| Crystal | Case | Functional | Remark | Result |
|---|---|---|---|---|
| monoclinic Ga2O3 | Li_Ga–Li_i, charge 0, spin 1/2, on the Ga site with 4 O at a mean 1.84 Å, about C1 symmetry, nucleus: Ga with 4 O at 1.82 to 1.87 Å, 3.26 Å from the atom with the most spin | r²SCAN on HSE06 geometries | a lower, rearranged state exists; the sign means little, as η is near 1 | CQ(⁶⁹Ga) 15.7 MHz |
| hexagonal GaN | B_Ga–Zn_Ga, charge 0, spin 1/2, about C1 symmetry, nucleus: Ga with 4 N at 1.92 to 1.94 Å, 1.94 Å from the atom with the most spin | r²SCAN on HSE06 geometries | - | CQ(⁶⁹Ga) 11.1 MHz; integrated spin magnetization in the atom's Voronoi volume -0.004 electrons |